DFT results

Calculations on ordered NbSe₁.₅Te₀.₅ in No. 187 with rVV10 yield a lowest zone-center optical phonon frequency (negative if imaginary) of 11.17 cm-1. With DFT-r2SCAN, we obtain for ordered CdSe₀.₅Te₀.₅ in No. 122 a lowest zone-center optical phonon frequency (negative if imaginary) of 38.51 cm-1. With DFT-HSE06, we obtain for ordered Mg₀.₂₅Hg₀.₁₂₅Zn₀.₆₂₅Se in No. 156 a lowest zone-center optical phonon frequency (negative if imaginary) of 18.74 cm-1. With PET-OMAD-S+D3(BJ) (machine-learned potential), we obtain for Ga3TeSe2 in Cm (-1% biaxial strain in the (001) plane) a lowest zone-center optical phonon frequency (negative if imaginary) of 42.65 cm-1.